bare wurtzite ZnO(10-10), S atom (bonded to H and C, and to Zn of the surface) of intact adsorbed EtSH, coverage 0.75 per nm² by PBEsol ΔSCF on r2SCAN+rVV10 geometries (remark: its lab check passed, but had no case like this; at best metastable, as a reacted form is lower) → core-level S 2p3/2 binding energy (from the vacuum level of the adsorbate-free surface, calibrated to one measured line) 169.51 eV
h-BN, B vacancy (VB), spin-polarized, total moment 2 μB at charge state -1 and 1 μB at charge state -2 by DD-r2SCAN → transition level above valence band (-1/-2) 4.69 eV, transition level below conduction band (-1/-2) 2.05 eV